Simulation summary

At the HSE06-D3(BJ)//r2SCAN+rVV10 level, trichloro(cyclopentadienyl)hafnium adsorbed on a full inhibitor layer of acetic acid (bound by AcOH + OH* → C2H3O2* + H2O; 3.4 per nm²), less one molecule per cell, on a-SiO2 with a surface OH coverage of 4.1 per nm² (1.45 nm² supercell) (remark: not checked against measurements; one patch of a glass that a learned potential made; the slab has a lower form) shows a molecular adsorption energy (negative if bound) of -0.96 eV.